Calculated properties

Task: estimate the GW (G₀W₀@r2SCAN) result for wurtzite-stannite CdCu₂SiS₄ (uniaxially strained by +1.5% along [010], zero transverse strain) (remark: doubtful: the differences between the cells may be largely numerical noise or rounding).
Answer: calculated direct band gap 1.863 eV
In experiments on unstrained CdCu2SiS4 (orthorhombic, Pmn21), the band gap is 2.45 eV.

Q: What does r2SCAN meta-GGA give for La2NiGa [Amm2]?
A: The atomic volume is 25.1 Å^3/atom.